Simulation summary

Calculations on C$_{10}$H$_{11}$NOS in P$\bar{1}$, #2 with r²SCAN+rVV10 yield an energy of formation of -0.14 eV per atom. Calculations on Ag$_2$Br$_{13}$ in P$\bar{1}$, #2 with r²SCAN+rVV10 yield an energy of formation of -0.08 eV per atom. Calculations on La$_2$Ni$_3$AuSi$_4$ in P$\bar{4}$m2, #115 with r2SCAN meta-GGA yield an energy of formation of -0.76 eV per atom. With r2SCAN meta-GGA, we obtain for Y$_4$InSnN in Cmcm, #63 an energy of formation of -1.07 eV per atom. With r2SCAN meta-GGA, we obtain for antiperovskite Mn3SnN in Pm-3m an energy of formation of -0.33 eV per atom. Calculations on Li$_4$Mn$_3$VS$_8$ in R$\bar{3}$m, #166 with r2SCAN meta-GGA yield an energy of formation of -1.20 eV per atom. With r2SCAN meta-GGA, we obtain for TiSnSe2 in P-6m2 an energy of formation of -0.89 eV per atom. Calculations on Mg2Pd6BAs in P-1 with r2SCAN meta-GGA yield an energy of formation of -0.47 eV per atom. Calculations on La$_2$Ni$_2$Sn$_3$ in Cmcm, #63 with r2SCAN meta-GGA yield an energy of formation of -0.59 eV per atom. Calculations on CaPd$_2$P$_2$ in P4/mmm, #123 with r2SCAN meta-GGA yield an energy of formation of -0.89 eV per atom. Calculations on PdSe in P6$_3$/mmc, #194 with r2SCAN meta-GGA yield an energy of formation of -0.30 eV per atom. With r2SCAN meta-GGA, we obtain for Ca$_2$GaF$_7$ in Pnma, #62 an energy of formation of -3.71 eV per atom.